Pb4SnS4Te (space group R3m) was studied in HSE03, where its theoretical energy gap equals 0.49 eV.